Relaxed structures from a DFT study of MoCl5 adsorbed on bare monoclinic HfO2(001)

They can include metastable forms and reference structures, such as a clean host or a free molecule. Learned potentials proposed many of the starting structures, and made any amorphous part.

A slab (Cl5Hf32MoO64, net moment 1 μB), relaxed in r2SCAN+rVV10 with the first 24 atoms held:
102
Lattice="10.179 0 0 0 10.3684 0 0 0 31" pbc="T T F"
O 4.043 3.686 5
O 9.132 3.686 5
O 4.043 8.87 5
O 9.132 8.87 5
O 1.29 1.035 5.263
O 6.38 1.035 5.263
O 1.29 6.219 5.263
O 6.38 6.219 5.263
Hf 2.806 4.949 5.895
Hf 7.896 4.949 5.895
Hf 2.806 10.133 5.895
Hf 7.896 10.133 5.895
Hf 0.106 2.399 6.099
Hf 5.196 2.399 6.099
Hf 0.106 7.583 6.099
Hf 5.196 7.583 6.099
O 1.55 3.67 6.667
O 6.64 3.67 6.667
O 1.55 8.854 6.667
O 6.64 8.854 6.667
O 3.633 1.3 6.998
O 8.723 1.3 6.998
O 3.633 6.484 6.998
O 8.723 6.484 6.998
O 3.926 3.966 7.592
O 9.016 3.963 7.571
O 9.015 9.145 7.591
O 3.925 9.158 7.598
O 0.885 1.587 7.975
O 5.973 1.579 7.976
O 0.882 6.774 7.973
O 5.968 6.764 7.992
Hf 2.462 2.821 8.474
Hf 7.571 2.788 8.457
Hf 2.467 7.99 8.469
Hf 7.55 7.994 8.468
Hf 4.746 0.244 8.821
Hf 9.855 0.226 8.814
Hf 4.748 5.408 8.837
Hf 9.836 5.415 8.804
O 6.28 4.096 9.342
O 1.218 4.174 9.298
O 1.218 9.315 9.321
O 6.304 9.351 9.302
O 3.225 1.328 9.715
O 8.318 1.304 9.697
O 3.186 6.486 9.733
O 8.245 6.469 9.728
O 8.698 3.857 10.136
O 3.581 3.871 10.189
O 3.579 9.015 10.209
O 8.651 9.012 10.193
O 0.522 1.018 10.615
O 0.442 6.216 10.619
O 5.607 1.053 10.675
O 5.519 6.177 10.677
Hf 7.158 4.935 11.079
Hf 2.063 5.021 11.116
Hf 2.045 10.098 11.138
Hf 7.118 10.085 11.108
Hf 9.515 2.43 11.425
Hf 4.318 2.406 11.458
Hf 4.25 7.533 11.523
Hf 9.349 7.514 11.481
O 0.89 3.654 11.967
O 5.853 8.758 11.964
O 0.673 8.861 12.023
O 5.767 3.838 12.147
O 2.956 1.188 12.286
O 8.027 1.206 12.277
O 7.862 6.357 12.347
O 2.663 6.536 12.359
O 8.325 3.794 12.746
O 3.267 3.84 12.869
O 8.2 9.029 12.898
O 3.092 9.09 12.871
O 0.243 1.589 13.219
O 0.015 6.668 13.244
O 5.263 1.647 13.376
O 5.166 6.629 13.37
Hf 7.084 2.41 13.782
Hf 4.858 4.762 13.839
Hf 1.52 7.907 13.792
Hf 9.333 0.086 13.886
Hf 1.592 2.951 13.905
Hf 6.581 8.035 13.877
Hf 3.913 0.28 14.012
Hf 8.897 5.413 14.084
O 0.626 9.435 14.65
O 0.182 4.111 14.661
O 6.483 4.085 14.712
O 5.435 9.437 14.654
O 8.085 1.181 14.934
O 2.687 1.536 14.889
O 7.759 6.813 14.927
O 3.127 7.513 15.098
Cl 3.315 4.54 15.779
Cl 0.637 6.877 16.179
Mo 3.099 7.118 16.821
Cl 5.353 6.992 17.149
Cl 2.875 9.198 17.651
Cl 2.466 5.896 18.633

A slab (Cl5Hf32MoO64, net moment 1 μB), relaxed in r2SCAN+rVV10 with the first 24 atoms held:
102
Lattice="10.179 0 0 0 10.3684 0 0 0 31" pbc="T T F"
O 4.043 3.686 5
O 9.132 3.686 5
O 4.043 8.87 5
O 9.132 8.87 5
O 1.29 1.035 5.263
O 6.38 1.035 5.263
O 1.29 6.219 5.263
O 6.38 6.219 5.263
Hf 2.806 4.949 5.895
Hf 7.896 4.949 5.895
Hf 2.806 10.133 5.895
Hf 7.896 10.133 5.895
Hf 0.106 2.399 6.099
Hf 5.196 2.399 6.099
Hf 0.106 7.583 6.099
Hf 5.196 7.583 6.099
O 1.55 3.67 6.667
O 6.64 3.67 6.667
O 1.55 8.854 6.667
O 6.64 8.854 6.667
O 3.633 1.3 6.998
O 8.723 1.3 6.998
O 3.633 6.484 6.998
O 8.723 6.484 6.998
O 3.923 3.968 7.595
O 9.016 3.964 7.572
O 9.021 9.145 7.578
O 3.929 9.158 7.591
O 0.881 1.592 7.978
O 5.967 1.59 7.982
O 0.883 6.772 7.974
O 5.963 6.768 8.001
Hf 2.46 2.82 8.479
Hf 7.572 2.79 8.458
Hf 2.472 7.989 8.464
Hf 7.557 7.993 8.459
Hf 4.746 0.242 8.818
Hf 9.85 0.224 8.811
Hf 4.744 5.404 8.844
Hf 9.842 5.412 8.808
O 6.285 4.102 9.34
O 1.218 4.167 9.309
O 1.228 9.328 9.302
O 6.324 9.373 9.274
O 3.212 1.317 9.721
O 8.307 1.3 9.702
O 3.179 6.486 9.746
O 8.249 6.469 9.728
O 8.697 3.85 10.138
O 3.577 3.861 10.195
O 3.591 9.011 10.187
O 8.672 9.018 10.16
O 0.511 1.018 10.624
O 0.45 6.211 10.62
O 5.593 1.041 10.688
O 5.504 6.155 10.69
Hf 7.157 4.938 11.079
Hf 2.065 5.013 11.134
Hf 2.066 10.115 11.11
Hf 7.133 10.092 11.086
Hf 9.507 2.429 11.437
Hf 4.31 2.395 11.479
Hf 4.247 7.534 11.515
Hf 9.364 7.53 11.465
O 5.895 8.702 11.88
O 0.867 3.659 11.983
O 0.724 8.851 11.994
O 5.756 3.845 12.146
O 2.953 1.17 12.304
O 7.996 1.231 12.291
O 7.843 6.393 12.336
O 2.676 6.52 12.401
O 8.306 3.823 12.739
O 3.131 9.083 12.836
O 8.234 9.057 12.821
O 3.237 3.84 12.854
O 0.013 6.706 13.223
O 0.226 1.592 13.251
O 5.215 1.695 13.403
O 5.135 6.669 13.41
Hf 7.033 2.458 13.782
Hf 4.814 4.788 13.828
Hf 1.536 7.972 13.765
Hf 6.651 8.021 13.795
Hf 9.249 0.135 13.907
Hf 1.587 2.963 13.926
Hf 3.917 0.248 14.046
Hf 8.908 5.432 14.046
O 5.639 9.526 14.507
O 6.436 4.13 14.711
O 0.175 4.151 14.681
O 0.407 9.309 14.657
O 2.672 1.537 14.877
O 7.806 6.829 14.931
O 8.04 1.26 14.959
O 1.178 6.691 15.506
Cl 3.293 4.562 15.764
Cl 3.189 8.614 15.774
Mo 1.748 6.744 17.146
Cl 0.661 5.026 18.094
Cl 0.543 8.364 18.094
Cl 3.651 6.707 18.379
